Computed values

rock-salt chromium monocarbide, +0.8% (110) biaxial strain
functional: SOGGA
mean atomic volume: 8.2 Å3/atom